Calculated properties

We ran r2SCAN+rVV10 on a bilayer of α-In2Se3-type In2Te3 (fourfold side down) with its upper layer shifted 7/12 of the cell's long diagonal from AbBcA AcCbA stacking (sites lettered from the bottom, anions in capitals, AbBcA BaAcB is at 1/3) (remark: not checked against measurements; rough, as the gap is nearly or fully closed; a layer's own planes slip at some shifts, so it may keep its form only by symmetry) and found that its stacking energy relative to AbBcA BaAcB is 12.36 meV per unit cell, its perpendicular distance between facing atomic planes of neighbouring layers is 3.372 Å and its electrostatic potential step Δφ across the slab (vacuum above minus below) is -1855.9 mV. We ran r2SCAN ΔSCF on r2SCAN+rVV10 geometries on an N atom (in C2H6N; bonded to 2 C, and to In of the surface) of the adsorbed product of the step Hf(NMe2)4 → Hf(NMe2)3* + NMe2* on clean InAs(110) surface (0.64 nm⁻² coverage) (remark: its lab check passed, but had no case like this; the product may have lower forms) and found that its binding energy E_b of the nitrogen 1s level with respect to the vacuum level of the surface without adsorbates (calibrated to one measured line) is 401.61 eV. When a Zn atom (neighbours O at 1.94, 1.96 and 1.97 Å; H at 1.64 Å; nearest metal Zn at 2.89 Å; 1.64 Å from the defect) at an O vacancy holding one H (charge -1; as H on metal; the missing O was bonded to 2 In and 2 Zn; nearest metals In at 1.6 Å, In at 2.0 Å, Zn at 2.1 Å, Zn at 3.2 Å and Zn at 3.5 Å) in a-InGaZnO (In:Ga:Zn = 5:1:3) is calculated with r2SCAN ΔSCF (remark: not checked against measurements; a learned potential made the glass; metals trap two of the electrons, and in HSE06 such forms are almost never as stable as charge +1; without the cell's charged background, about 0.2 eV higher per unit of positive charge), the Zn 2p core-level shift (CLS) from the mean Zn binding energy in the pristine film is 0.11 eV. We ran HSE06 hybrid DFT on Si incorporated on the Al sublattice next to N incorporated on the O sublattice in α-Al2O3 (R-3c, #167) (charge -1, spin 1/2, about C1 symmetry, nucleus: O with 1 Si at 1.76 Å and 3 Al at 1.88 to 2.07 Å, 1.76 Å from the atom with the most spin, mean of 2 alike) (remark: this charge is never the stable one; the sign means little, as η is near 1) and found that its ¹⁷O C_Q is 2.65 MHz and its EFG asymmetry parameter η is 0.94. When the band of the skeletal bend at C bonded to O and Ru (mixed with the skeletal bend at Ru bonded to seven C and O; the 3rd highest in wavenumber of 3 such; one mode per cell) at the reacting site before the step O-Ru(C5H5)(CO)2* + H2O → O-Ru(OH)(CO)2* + CpH (earlier: RuCpEt(CO)2 binds at O-H and loses Et as C2H6) on hydroxylated (101) face of α-cristobalite SiO2 with 4.9 OH nm⁻² present as single silanols (cell covering 1.6 square nanometres) is calculated with rev-vdW-DF2 (remark: not checked against measurements), the IR band intensity per simulation cell (electric field along the surface normal) is 5.4 km/mol. When Mg incorporated on the Al sublattice next to Hf incorporated on the Al sublattice in wurtzite AlN (P63mc, #186) (charge -1, spin 1/2, about Cs symmetry, nucleus: N with 4 Al at 1.87 to 1.91 Å, 3.66 Å from the atom with the most spin, mean of 2 alike) is calculated with HSE06 hybrid DFT, the isotropic ¹⁴N hfcc is 15.1 MHz, the ¹⁴N anisotropic hyperfine constant b (A∥ = a + 2b) is 0.99 MHz, the ¹⁴N nuclear quadrupole coupling constant is -0.13 MHz, the EFG asymmetry parameter η is 0.61, the spin density integrated over the atom's Voronoi cell is 0.037 electrons and the site-projected net spin of s character (PAW sphere) is 0.005 electrons. We ran rev-vdW-DF2 on Si-terminated IrSi(011) (axes b < a < c) precovered with 2.5 CH2CHCH2 per nm² with adsorbed atomic I (1.57 nm² of surface per periodic cell) and found that its q_Bader(ads) is -0.14 e, its work function shift upon adsorption is 0.01 eV and its highest-frequency harmonic mode of the adsorbate is 116 cm-1. We ran harmonic transition-state theory on optB88-vdW//rev-vdW-DF2 on the splitting of surface-bound CHCHNH2 into surface-bound CHCHNH and one hydrogen adatom on the nickel/silicon-terminated (010) face of NiSi (b the shortest axis, c the longest) (remark: the same calculation in rev-vdW-DF2 missed its lab check on barriers) and found that its log10 k_f(200 °C) in s⁻¹ is 9.5, its log10 k_f(300 °C) in s⁻¹ is 10.3, its log10 k_f(400 °C) in s⁻¹ is 10.9 and its log₁₀(k_−1/s⁻¹), reverse step, per site with θ = 1 for each reacting adsorbate, T = 300 °C is 3.9. When the etch step (*Ge)2GeF2 + HCl(g) → (*Ge)GeClF2 + *GeH (HCl breaking the Ge-Ge back bond; once the site has reacted with 1 HF) on Ge(111) with a monolayer of H (one on each outermost Ge atom) (computational cell spanning 1.25 nm² in the surface plane) is calculated with HSE06-D3(BJ)//r2SCAN+rVV10 with a ωB97M-V cluster correction (remark: not checked against measurements), the adsorption energy of the pre-reaction complex (negative if exothermic) is -0.29 eV and the E(product) − E(separated reactants) is -0.23 eV. We ran PBEsol ΔSCF on r2SCAN+rVV10 geometries on a surface Ti atom (bonded to 5 O, and to As of the adsorbate; 0.8 Å below the adsorbate-free surface's top heavy atom) beside intact adsorbed AsH3 on bare anatase TiO2(101) (coverage 0.86 per nm²) (remark: its lab check passed, but had no case like this; its calibration, in a metal, may not carry over; less sure for a transition metal in a compound) and found that its binding energy E_b of the titanium 2p3/2 level with respect to the vacuum level of the surface without adsorbates (calibrated to one measured line) is 462.88 eV. When Be incorporated on the Ga sublattice in α-Ga2O3 is calculated with r2SCAN meta-GGA, the nearest-neighbour Be–O distance, charge state -1 is 1.64 Å and the off-center displacement of Be (charge state -1) is 0.55 Å. When a C atom (in C6H17HfN2O; bonded to 3 H and C; one of 2 alike) of the adsorbed product of the step O-Hf(NEtMe)3* + H2O → O-Hf(NEtMe)2(OH)* + HNEtMe (earlier: Hf(NEtMe)4 binds at O-H and loses NEtMe as HNEtMe) on amorphous InGaZnO4 with 6.9 OH per nm² (coverage 0.86 per nm²) is calculated with HSE06 ΔSCF on r2SCAN+rVV10 geometries (remark: its lab check passed, but had no case like this; one small patch, and a learned potential made the glass; the surface is metastable, as it has a lower form; the product may have lower forms), the binding energy E_b of the carbon 1s level with respect to the vacuum level of the surface without adsorbates (calibrated to one measured line) is 289.02 eV. When an O atom (bonded to 1 Ga and 3 Zn; to 1 Ga and 2 Zn without the defect; 2.61 Å from the defect) at an O vacancy holding one H (charge -1; as H on metal; the missing O was bonded to 4 Zn; nearest metals Zn at 1.7 Å, Zn at 2.0 Å, Zn at 2.3 Å, Zn at 2.7 Å and Zn at 3.3 Å) in amorphous GaZnO_x (Ga/Zn = 1/2) is calculated with LAK on r2SCAN geometries (remark: such values missed their lab check; a learned potential made the glass; it may ionize in a larger cell; metals trap two of the electrons, and in HSE06 such forms are almost never as stable as charge +1; includes a lasting rearrangement of the glass; the sign means little, as η is near 1), the ¹⁷O quadrupole coupling C_Q (eQV_zz/h) is 2.47 MHz. We ran r2SCAN meta-GGA on a Zn atom (bonded to 5 O at 2.03 to 2.25 Å) (the lower in coupling of 2 such) in amorphous InZnO_x (In/Zn = 2/1) (quenched structure 5, no defects) (remark: such values missed their lab check; a learned potential made the glass) and found that its ⁶⁷Zn quadrupolar coupling constant C_Q is 14.8 MHz and its EFG asymmetry parameter η is 0.64. We ran harmonic transition-state theory on RPBE//rev-vdW-DF2 on the reaction MoHCp(CO)3* → MoH(CO)3* + (Cp)* on Mo(110) precovered with 11.4 O per nm² (1.75 nm² of surface per periodic cell) (remark: the layer has a lower arrangement that the search missed; the barrier may be far too high, as the path may not begin at the reactant's lowest pose; the layer rearranges into a higher form than its reference, and a lower one may exist; DFT didn't follow the whole path; may be too fast, as any rise to the separated fragments isn't counted) and found that its log10 of the reactive uptake coefficient at 300 °C, excluding site blocking by the layer is -43.7. When an O atom (neighbours Ga at 2.08 Å (which has 5 O), In at 2.17 Å (4 O), In at 2.25 Å (5 O), In at 2.32 Å (6 O); 3.05 Å from the defect) at an O vacancy (charge +2; the missing O was bonded to 3 In; nearest metals In at 2.3 Å, In at 2.6 Å, Ga at 2.9 Å, In at 3.3 Å and Ga at 3.4 Å) in amorphous InGaO_x (In/Ga = 2/1) is calculated with r2SCAN meta-GGA (remark: such values missed their lab check; a learned potential made the glass), the ¹⁷O quadrupole coupling C_Q (eQV_zz/h) is 5.29 MHz and the EFG asymmetry parameter η is 0.77.